crystal  case  theory  remark  principal ¹¹⁹Sn hyperfine value (smallest in size) [MHz]  principal ¹¹⁹Sn hyperfine value (middle in size) [MHz]  principal ¹¹⁹Sn hyperfine value (largest in size) [MHz]
rutile SnO₂  nickel incorporated on the tin sublattice (Ni(Sn)), charge -1, spin 3/2, about D2h symmetry, nucleus: Sn with 6 O at 2.04 to 2.09 Å, 3.15 Å from the atom with the most spin, mean of 2 alike  HSE06 hybrid DFT  the ground state is unsure; the isotropic part lacks core polarization  52.9  54.9  56.2